With revPBE, we obtain for a neutral Zr-on-Ta antisite defect (site 3 of 3) in Zr2Ta5C7 in P-1 (28-atom cell, from the pure elements) (remark: doubtful: it includes the strain energy of another functional's geometry) an E_f of -0.35 eV.

Calculations on YIn2N3 in Cmcm with PET-MAD-S 1.6 (machine-learned potential) yield a volume per atom of 15.5 A^3/atom.